{"compound": "otherwise H-covered Si(001) with a (2×1) reconstruction", "system": "reaction Si3H8(g) → Si3H7* + H* (dissociative adsorption) at neighbouring atoms of two dimers in one row (bare Si and bare Si), 2.36 nm² cell", "method": "transition-state theory on rev-vdW-DF2//r2SCAN+rVV10", "remark": "r2SCAN+rVV10 missed its lab check on barriers", "log10 of the rate of crossing the barrier in s⁻¹ (from the gas at 1 Torr, per free site, 600 °C)": 3.7, "log10 of the rate of crossing the barrier in s⁻¹ (from the gas at 1 Torr, per free site, 800 °C)": 3.1, "log10 of the rate of crossing the barrier in s⁻¹ (from the gas at 1 Torr, per free site, 1000 °C)": 2.8, "log10 of the rate constant of crossing the barrier in s⁻¹ (from the adsorbed state, 400 °C)": 11.7, "log10 of the rate constant of crossing the barrier in s⁻¹ (from the adsorbed state, 600 °C)": 11.9, "log10 of the rate constant of crossing the barrier in s⁻¹ (from the adsorbed state, 800 °C)": 12.0}